Computed values

| formula | case | method | remark | upper-bound log10 k(p→∞) at 200 °C, with k in s⁻¹ | upper-bound log10 k(p→∞) at 300 °C, with k in s⁻¹ | upper-bound log10 k(p→∞) at 400 °C, with k in s⁻¹ |
|---|---|---|---|---|---|---|
| gas-phase reaction Cu(acnac)2 → Cu(acnac) + acnac | acnac: 4-methylamino-3-penten-2-onato | a collision-limit estimate on ωB97M-V//PBE0-D3(BJ) | not checked against measurements | -9.7 | -4.4 | -0.6 |
| gas-phase reaction AlMeF2 → AlF2 + Me | - | a collision-limit estimate on CCSD(T)//PBE0-D3(BJ) | not checked against measurements | -20.9 | -14.1 | -9.3 |